Computed values

HSE06 run on amorphous InGaZnO4, F on O's site, mean over sites (remark: this method failed its lab check; a learned potential made the glass; only 1 of 6 sites gave a value) finished: trap level Et − Ev (+/0) = 3.24 eV, trap depth Ec − Et (+/0) = -0.46 eV, trap level Et − Ev (0/-) = 3.30 eV, trap depth Ec − Et (0/-) = -0.51 eV